Calculations on monoclinic Zn₂AgCu₃Si₂Te₈ (No. 5) with r²SCAN (remark: doubtful: it includes the strain energy of another functional's geometry) yield an alloy formation enthalpy from the I4̄2m parent compounds Cu₂ZnSiTe₄ and Ag₂ZnSiTe₄ of 5.160 meV per atom.